{"compound": "the reaction N2O* → N2* + O* on Mo(110) precovered with 1.7 PhEt per nm²", "system": "1.75 nm² cell, PhEt: ethylbenzene", "method": "r2SCAN+rVV10//rev-vdW-DF2", "remark": "the same calculation in rev-vdW-DF2 missed its lab check on clean surfaces' barriers; it may split as it lands; the layer rearranges into a higher form than its reference, and a lower one may exist; the search may have missed a lower arrangement of the layer; no saddle was found on the path", "ΔE_max of the proposed path vs. adsorbed reactant [eV]": 0.10}
{"compound": "argutite (GeO2)", "system": "Ru substituting for Ge", "method": "HSE06", "remark": "less sure for a partly filled d or f shell; the host's gap may be too narrow", "transition level ε(1+/0) measured from the VBM [eV]": 0.91, "transition level ε(1+/0) measured down from the CBM [eV]": 2.87, "transition level ε(0/1−) measured from the VBM [eV]": 2.90, "transition level ε(0/1−) measured down from the CBM [eV]": 0.87}
{"compound": "bulk PdCl2", "space_group": "Pnnm", "system": "etch reaction PdCl2(s) + 2 PMe3(g) → PdCl2(PMe3)2(g)", "method": "r2SCAN+rVV10", "net reaction energy per atom removed [eV]": -2.23}
{"compound": "bilayer of GaSe-type GaInS2 (S-In-Ga-S from the bottom) on GaSe in AbbA BaaB stacking", "system": "sites labeled bottom to top, uppercase for anions and lowercase for cations, strained to the same lattice parameter", "method": "HSE06 on r2SCAN+rVV10 geometries", "remark": "not checked against measurements", "calculated electronic band gap [eV]": 1.98}
{"compound": "180° DW on (100) in o-HfO2 (Pca21)", "system": "-1% biaxial strain ⊥ polar axis, tetragonal motif kept, polar layers shifted half a cell", "method": "HSE06 on r2SCAN+rVV10 geometries", "remark": "not checked against measurements; no true barrier, as the top lies below an end in this method", "energy barrier for collective wall migration by one step (O remains in its cation tetrahedron) [mJ/m²]": -0.3}
{"compound": "amorphous HfO2 on amorphous InGaZnO4", "system": "O atom (bonded to 1 H at 0.98 Å, 1 Ga at 1.96 Å, 1 Zn at 1.97 Å and 1 In at 2.26 Å; bonded to the added H; 4.9 Å into the amorphous InGaZnO4 from the interface) at an O vacancy with added 2 H (charge +4; 5.5 Å into the amorphous InGaZnO4 from the interface) in a stack", "method": "PBEsol ΔSCF on HSE06 geometries", "remark": "atoms' shifts narrowly missed their lab check; one small model of the interface; includes a wider rearrangement of the stack; atoms move off their sites; the passivant doesn't stay bonded at the defect", "O 1s core-level shift relative to the same atom in the defect-free structure [eV]": 1.93, "ΔE_B^initial(O 1s) vs. the same atom without the defect [eV]": 1.31, "final-state contribution to the O 1s core-level shift relative to the same atom without the defect [eV]": 0.62}
{"compound": "non-crystalline InGaZnO4", "system": "Ga atom (neighbours O at 1.91, 1.93, 2.05, 2.07 and 2.13 Å; H at 1.62 Å; nearest metal In at 2.97 Å; 1.62 Å from the defect) at an O vacancy with one H 3.5 Å away (charge -1; as H on metal; the missing O was bonded to 3 In and 1 Ga; the metals nearest to the vacant site are In at 1.6 Å, In at 1.8 Å, In at 2.2 Å, Zn at 3.5 Å and Ga at 3.6 Å)", "method": "HSE06 on r2SCAN geometries", "remark": "such values missed their lab check; a learned potential made the glass; metals trap two of the electrons, and in HSE06 such forms are almost never as stable as charge +1; the sign means little, as η is near 1", "⁷¹Ga quadrupolar coupling constant C_Q [MHz]": 19.5, "electric-field-gradient (EFG) asymmetry η": 0.94}
{"compound": "inward diffusion of B at the Si/Ti-terminated Ti5Si3(0001) surface", "system": "2.1 B atoms/nm², from its most stable site on the surface to that up to 2.15 Å deep", "method": "rev-vdW-DF2", "remark": "not checked against measurements", "overall ΔE‡ (no ZPE correction) [eV]": 0.27, "zero-point energy (ZPE) contribution to the activation barrier [eV]": -0.01, "ν_0(300 °C) [s⁻¹]": 6.2e+12}
{"compound": "non-polar orthorhombic (Pbcn) Hf0.5Zr0.5O2 with S on 1.56% of the anion sites", "system": "σ = 0, single SQS configuration, Hf16Zr16O63S", "method": "PBEsol", "remark": "not checked against measurements", "energy relative to the polar orthorhombic Pca2_1 phase [meV per formula unit]": 67.8}
{"compound": "amorphous In-Ga-Zn oxide (In:Ga:Zn = 4:1:1)", "system": "O atom (bonded to 1 In, 1 Ga and 2 Zn; 2.69 Å from the defect) at an O vacancy holding two H (charge +2; as one H on metal and a hydroxyl; the missing O was bonded to 3 In and 1 Zn; nearest metals In at 2.1 Å, In at 2.3 Å, Zn at 2.3 Å, In at 2.6 Å and Ga at 3.3 Å)", "method": "LAK on r2SCAN geometries", "remark": "such values missed their lab check; a learned potential made the glass; the sign means little, as η is near 1", "electric quadrupole coupling constant C_Q of the O-17 nucleus [MHz]": 2.58}
{"compound": "a shorted capacitor of tetragonal (P4mm) PbTiO3 (001) between Al(001) electrodes", "system": "16 cation planes thick, ending in TiO2 below and PbO above, fcc Al strained to fit the film, abrupt single-domain model, polarized away from the top interface", "method": "r2SCAN+rVV10", "remark": "not checked against measurements; an electrode reconstructed; carriers spilled into the film in r2SCAN+rVV10, so barriers and fields reflect a pinned band edge, not the interface", "thickness-direction zero-field polarization of the structure midway through the film [μC cm⁻²]": 70.0}
{"compound": "Hf", "space_group": "P6_3/mmc, no. 194", "system": "Li dissolved", "method": "PBEsol on r2SCAN geometries", "remark": "the same calculation in r2SCAN missed its lab check on differences between solutes", "Q_vac (equilibrium, from the most stable site) [eV]": 3.17}
{"compound": "corundum (Al2O3)", "system": "Be substituting for Al, charge +1, spin 1, about C1 symmetry, nucleus: O with 4 Al at 1.88 to 2.02 Å, 2.45 Å from the atom with the most spin", "method": "HSE06", "principal component of A(¹⁷O) with the smallest absolute value [MHz]": 1.19, "¹⁷O principal hyperfine coupling constant (middle by magnitude) [MHz]": 1.37, "largest-magnitude principal value of the ¹⁷O hyperfine tensor [MHz]": -37.2, "core contribution to the ¹⁷O Fermi contact term [MHz]": 10.7}
{"compound": "Mn substituting for Cu at the coincidence interface of Al-terminated θ-CuAl2(001) with N-terminated WC-type TaN(0001)", "system": "one solute atom per 1.08 nm², matched at 3:15 surface cells, rotated by 15°, TaN strained by 0.1% and -3.7%", "method": "PBEsol", "remark": "the same calculation in r2SCAN missed its lab check; an idealized interface, with no sites tried inside the TaN; the fracture surfaces are metastable; the conductor would break within itself first", "change in Griffith work of interfacial separation per solute atom (Rice-Wang, negative if embrittling), solute on the CuAl2 fracture surface [eV]": 0.04}
{"compound": "HfF4(100) with a single HfF4 unit added", "system": "reaction HfI* + F* + HI(g) → HfI2* + HF(g) at the added Hf atom (originally bonded to 6 F), 1.52 nm² supercell", "method": "rev-vdW-DF2//r2SCAN+rVV10", "remark": "not checked against measurements", "reaction energy of the ligand's uptake [eV]": 0.43}
{"compound": "monoclinic HfO2(010) sandwiched between W(110) electrodes with 5.6 additional O atoms/nm²", "system": "Hf atom (bonded to 6 O at 1.96 to 2.61 Å; 2.8 Å from the defect's centre; 2.8 Å into the monoclinic HfO2(010) from the electrode's outer plane) at an O vacancy (3.9 Å into the monoclinic HfO2(010) from the electrode's outer plane) in a stack", "method": "LAK ΔSCF on r2SCAN geometries", "remark": "atoms' shifts narrowly missed their lab check; one small model of the interface; includes a wider rearrangement of the stack; a final state screened by an electron from the metal, up to 1 eV under the poorly screened one; the oxide's binding energies are probably too high", "Hf 4f XPS binding energy difference (solid vs. Fermi level minus gas-phase HfF4 vs. vacuum level) [eV]": -9.28}
{"compound": "uncovered GaN(10-10)", "system": "band of the antisymmetric Ga-N stretch of N bonded to three Ga and Hf (mixed with the symmetric Hf-N stretch of N bonded to three Ga and Hf; the highest in wavenumber of 3 such; one mode per cell) at the reacting site after the step HfCl4 → HfCl3* + Cl*, 1.0 nm² surface cell", "method": "rev-vdW-DF2", "remark": "the product may have lower forms", "avg. bond length (stretching bonds) [Å]": 2.001}
{"compound": "MoP", "space_group": "P-6m2, no. 187", "system": "Ge dissolved, chemical potentials bounded by the elemental phases or spontaneous vacancy formation, competing compounds not considered", "method": "RPBE on r2SCAN geometries", "remark": "the same calculation in r2SCAN missed its lab check; this route is in doubt", "Q (V_Mo mechanism, equilibrium, Mo-rich, from the most stable site) [eV]": 9.30, "P-rich equilibrium activation enthalpy of diffusion via V_Mo, with its most stable site as the zero of energy [eV]": 5.53}
{"compound": "wurtzite AlN", "space_group": "P63mc", "system": "Hf on Al's site next to Mg on Al's site, charge -1, spin 1/2, about Cs symmetry, nucleus: Al with 4 N at 1.87 to 1.91 Å, 3.25 Å from the atom with the most spin", "method": "HSE06", "remark": "the isotropic part lacks core polarization", "smallest-magnitude principal value of the ²⁷Al hyperfine tensor [MHz]": 37.2, "aluminum-27 A-tensor principal value ranked second by magnitude [MHz]": 37.3, "principal ²⁷Al hyperfine coupling of largest magnitude [MHz]": 42.5}
{"compound": "a-InGaZnO (In:Ga:Zn = 1:3:6)", "system": "O atom (bonded to 2 Ga and 1 Zn; 3.93 Å from the defect) at an O vacancy holding one H (charge +1; as H on metal; the missing O was bonded to 1 In, 1 Ga and 2 Zn; nearest metals Zn at 1.9 Å, Zn at 2.0 Å, Ga at 2.4 Å, In at 2.4 Å and Zn at 2.9 Å)", "method": "LAK on r2SCAN geometries", "remark": "such values missed their lab check; a learned potential made the glass", "electric quadrupole coupling constant C_Q of the O-17 nucleus [MHz]": 4.45}
{"compound": "reaction Ru(dmbd)(CO)3* → Ru(CH3C(CH)C(CH2)CH3)(CO)3* + H* on Ru(10-15) precovered with 11.8 H per nm²", "system": "1.69 nm² cell, dmbd: 2,3-dimethylbutadiene", "method": "optB88-vdW//rev-vdW-DF2", "remark": "the same calculation in rev-vdW-DF2 missed its lab check on clean surfaces' barriers; the clean surface was searched harder than the layer; it binds differently on the clean surface", "transition-state energy relative to that on the clean surface, both referenced to the gas phase [eV]": 2.54}
{"compound": "MgAl2O4 spinel", "space_group": "Fd-3m, no. 227", "system": "Ag interstitial", "method": "DD-RSH-CAM", "remark": "a lower state may be missing; a further charge may be stable; this method missed its lab check", "lowest stable defect charge state [e]": -1}
{"compound": "non-crystalline Ga2O3", "system": "O atom (of a hydroxyl; neighbours Ga at 1.83 Å (which has 4 O), Ga at 1.94 Å (4 O); H at 1.006 Å; 1.01 Å from the defect) at interstitial H (charge +1; as a hydroxyl; nearest metals Ga at 2.3 Å, Ga at 2.4 Å, Ga at 2.4 Å, Ga at 2.5 Å and Ga at 2.9 Å)", "method": "r2SCAN", "remark": "not checked against measurements; a learned potential made the glass; without the cell's charged background, about 0.2 eV higher per unit of positive charge; with the core hole its sign may differ", "initial-state O 1s core-level shift (CLS) from the mean O binding energy in the defect-free film [eV]": 0.53, "O 1s BE shift (initial state only, same atom, defective minus pristine) [eV]": 1.22}
{"compound": "SiH3Cl on Co/Si-terminated CoSi(100) with preadsorbed acac (2.6 nm⁻²)", "system": "1.56 nm² cell, acac: acetylacetonate", "method": "rev-vdW-DF2", "net atoms-in-molecules (AIM) charge of the adsorbate [e]": -0.22, "work function shift upon adsorption [eV]": 0.04, "ω_max of the adsorbate (harmonic) [cm⁻¹]": 2227}
{"compound": "orthorhombic (Pca2_1) Hf0.5Zr0.5O2(001) ferroelectric capacitor with W(110) electrodes at zero bias", "system": "8 cation planes thick, ordered alloy, bcc W strained to fit the film, abrupt single-domain model, polarization counted from cubic fluorite, with 1/2 O removed and 1/2 N added for each outermost cation at its top interface, at the bottom electrode", "method": "PBEsol on r2SCAN+rVV10 geometries", "remark": "the same calculation in r2SCAN+rVV10 missed its lab check; includes any change in the interface's bonding", "change in electron Schottky barrier height on polarization reversal (P away from minus toward the electrode) [eV]": -0.52}
{"compound": "GaP", "system": "As substituting for Ga, most stable geometry for each charge state", "method": "HSE06", "remark": "not checked against measurements", "elastic dipole P at charge 0, with P_ij = P δ_ij (positive for expansion of the host) [eV]": 4.9}
{"compound": "clean W(110)", "system": "F atom (in F4W; bonded to W) of the adsorbed product of the step WF5* → WF4* + F* (earlier: WF6 dissociates at its bond to F), adsorbed at a surface density of 0.88 × 10¹⁴ per cm²", "method": "r2SCAN ΔSCF on r2SCAN+rVV10 geometries", "remark": "its lab check passed, but had no case like this; the product may have lower forms", "F 1s binding energy (referenced to the Fermi level, calibrated to one measured line) [eV]": 684.60}
{"compound": "non-crystalline In2O3", "system": "In atom (bonded to 5 O at 2.09 to 2.23 Å) (the higher in coupling of 2 such), defect-free, melt-quenched sample 7", "method": "LAK on r2SCAN geometries", "remark": "such values missed their lab check, which had only other elements; a learned potential made the glass", "indium-115 quadrupolar coupling C_Q [MHz]": 250}
{"compound": "luzonite-type Ga3AlAs4", "system": "Ge substituting for Ga, chemically ordered alloy, elemental reservoirs (Δμ_i = 0 for all species)", "method": "HSE06", "remark": "not checked against measurements", "formation energy for E_F in the middle of the band gap [eV]": 1.13, "energetically most favorable charge state, Fermi level halfway between VBM and CBM [e]": 1, "formation energy E_f of the defect with charge +1 for a Fermi level at the top of the valence band [eV]": 0.29, "formation energy E_f of the defect with charge 0 for a Fermi level at the top of the valence band [eV]": 1.95}
{"compound": "amorphous In-Ga-Zn oxide (In:Ga:Zn = 1:1:2)", "system": "O atom (bonded to 2 In, 1 Ga and 1 Zn; 2.81 Å from the defect) at an O vacancy holding one H (charge -1; as H on metal; the missing O was bonded to 1 In, 1 Ga and 1 Zn; nearest metals Ga at 1.7 Å, In at 2.2 Å, Zn at 2.4 Å, Zn at 3.1 Å and Zn at 3.2 Å)", "method": "r2SCAN", "remark": "not checked against measurements; a learned potential made the glass; it may ionize in a larger cell; metals trap two of the electrons, and in HSE06 such forms are almost never as stable as charge +1; without the cell's charged background, about 0.2 eV higher per unit of positive charge; with the core hole its sign may differ", "initial-state O 1s core-level shift (CLS) from the mean O binding energy in the defect-free film [eV]": 0.20, "O 1s BE shift (initial state only, same atom, defective minus pristine) [eV]": -0.06}
{"compound": "Mo vacancy near the interface of amorphous SiO2 on monolayer MoS2", "system": "3.1 Å from interface 2 on the monolayer MoS2 side, 6-fold S-coordinated site", "method": "HSE06+D3(BJ)", "remark": "one site in one model; the carrier is trapped on other atoms nearby; this method missed its lab check", "a_iso (95Mo, atom with the most spin, q = -1) [MHz]": 51.6}
{"compound": "BN", "space_group": "F-43m", "system": "C on B's site next to C on B's site, charge +1, spin 1/2, about Cs symmetry, nucleus: C with 4 N at 1.42 to 1.52 Å, part of the defect, 2.85 Å from the atom with the most spin", "method": "DD-PBE0 on HSE06 geometries", "carbon-13 contact hyperfine coupling [MHz]": -7.96, "axial component b of the carbon-13 hyperfine tensor (A∥ = a + 2b) [MHz]": -0.91, "spin density integrated over the atom's Voronoi cell [electrons]": 0.005}